According to HSE06 hybrid DFT, Zr interstitial migration in θ-Al$_{2}$O$_{3}$ (path: the lowest for long-range travel along one line, charge +2) (remark: a rival form or path lies close; not checked against measurements) has a migration volume (positive if pressure raises the barrier) of -2.3 Å^3, a slope of migration energy vs. tensile biaxial strain in the (001) plane of 206 meV/% and a strain coefficient of the migration energy under uniaxial tension along [100] of 36 meV/%.
According to HSE06 hybrid DFT, Fe migration by the interstitial mechanism in MgO in Fm-3m (path: the lowest for long-range travel, charge 0) (remark: a rival form or path lies close; not checked against measurements) has a migration volume (positive if pressure raises the barrier) of -1.1 Å^3.